DFT results

We ran r2SCAN-D4//PBE0-D3(BJ) on the gas-phase reaction SbH2(OEt) → SbH2(OH) + C2H4 (remark: not checked against measurements) and found that its reaction enthalpy at 298 K is 69.3 kJ mol⁻¹. We ran r2SCAN+rVV10 on pseudomorphic Ag on Mg(0001) (remark: this method missed its lab check on wetting) and found that its energy per atom to add ML 1, referenced to strain-free bulk metal (negative if wetting) is 0.24 eV, its formation energy per atom of monolayer 2 relative to the unstrained bulk metal is 0.14 eV, its formation energy per atom of monolayer 3 relative to the unstrained bulk metal is 0.12 eV, its excess surface energy of the monolayer-covered substrate over the bare substrate, bulk-metal reference is 0.44 J m-2, its E_b per atom at 1 ML vs. free atoms (positive = bound) is 2.93 eV and its energy of the substrate-capped first monolayer relative to the uncapped overlayer, per film atom is -0.30 eV. When La-doped tetragonal (P42/nmc) ZrO2 with La on 6.25% of cation sites and compensating vacancies on 1.56% of O sites (unstressed, disorder represented by a single Zr30La2O63 quasirandom cell) is calculated with r2SCAN+rVV10 (remark: not checked against measurements), the shortest lattice parameter of the pseudocubic cell is 5.120 Å, the intermediate pseudocubic lattice parameter is 5.122 Å and the longest edge of the pseudocubic cell is 5.221 Å. When an O atom (neighbours In at 2.08 Å (which has 5 O), In at 2.18 Å (6 O), In at 2.20 Å (5 O)) in amorphous In2O3 (a-In2O3) (quenched structure 1, no defects, broadening of 1 eV, energy axis shifted so the ZnO peak matches experiment) is calculated with LAK with a full core hole on r2SCAN geometries (remark: such values missed their lab check; a learned potential made the glass), the photon energy at which the O K-edge absorption cross section first reaches 0.25 Mb is 531.27 eV, the centre of gravity of the oxygen K-edge X-ray absorption spectrum over 528–548 eV is 538.10 eV, the O K-edge XAS peak position (1st of 2 peaks) is 533.0 eV and the position of the 2nd of 2 oxygen K-edge absorption peaks is 538.6 eV. When an ordered monolayer of the phosphonic acid C12H24F3O3P (R-PO(OH)2 → RPO3H* + H*, R = 12,12,12-trifluorododecyl, H* on a surface anion) on bare (0001)-oriented α-Al2O3 substrate (surface density 3.83 molecules per nm², 3 in each cell) is calculated with optB88-vdW on rev-vdW-DF2 geometries (remark: this kind of calculation missed its lab check; such changes were mostly too negative; includes a rearrangement of the surface), the WF shift vs. uncoated substrate (flat-band vacuum-level step) is 0.54 eV. We ran PBE0-D3(BJ)//ωB97X-D3(BJ) on the process BrF3(g) + e⁻ → BrF2(g) + F⁺(g) + 2e⁻ (remark: not checked against measurements) and found that its thermochemical threshold at 0 K is 19.68 eV. We ran HISS on substitutional Si on an Zn site near the amorphous HfO2/amorphous InGaZn4O7 interface (within non-crystalline InGaZn4O7, 2.3 Å from interface no. 1) (remark: one site in one model; shallow levels aren't counted) and found that its lowest-formation-energy charge state across the whole amorphous InGaZn4O7 band gap is 2 e. When CH2NH2* dissociation to CHNH2* + H* on Ni-terminated δ-Ni2Si(100) (cell axes ordered b < a < c) is calculated with r2SCAN+rVV10//rev-vdW-DF2 (remark: not checked against measurements), the ΔE_r (each adsorbed species calculated separately) is 0.34 eV.